With r2SCAN meta-GGA, we obtain for a substitutional hafnium impurity at the iron site in cubic perovskite strontium ferrate(IV) (1 of 7 replaced) a density of states within about 0.4 eV of the Fermi level of 0.133 states/eV per atom, a spin polarisation near the Fermi level of -6.35 %, a net spin moment of the cell of 23.81 μB and a largest spin moment on one atom of 3.273 μB.

Calculations on tetragonal BaIrGa$_{6}$ (P4/mmm) with r²SCAN+SOC yield a density of states within about 0.4 eV of the Fermi level of 0.380 states/eV per atom.